[ωB97M-V/C-PCM//B3LYP-D4] Ge–Si bond oxidation in Ge(SiH3)3-SiH3 (SiGe cluster model) by aqueous H2O2, 3 additional explicit waters, etchant concentration 1 mol L⁻¹, via a stepwise oxidation mechanism, not the lowest route located (remark: this method missed its lab check; ωB97M-V's barriers for Ge and SiGe are far above those from measured etch rates): activation free energy at 25 °C (largest rise from the reactants or any earlier minimum) = 137.3 kJ mol⁻¹
[ωB97M-V/SMD//B3LYP-D4] cleavage of the Si–H bond in the silicon cluster model SiH(SiH3)2–H by HCl in aqueous solution, with 3 extra waters treated explicitly, 1 mol L⁻¹ preassembled etchant, direct pathway involving no adduct (remark: this method missed its lab check; the change with temperature is unreliable): activation free energy at 80 °C (largest rise from the reactants or any earlier minimum) = 114.2 kJ mol⁻¹, log10 of the pseudo-first-order Eyring rate constant per bond in s⁻¹ at 80 °C and 1 mol/L preassociated etchant = -4.0